First-principles data

| Formula | Symmetry | Case | Functional | Result |
|---|---|---|---|---|
| CoCu<sub>3</sub>Fe<sub>2</sub> | No. 6 | P = 6 GPa | mTASK | magnetization M 1.28 μB per atom |
| V4IrNi3 | R-3m | - | MACE-MPA-0 (machine-learned potential) | formation energy per atom -0.12 eV per atom |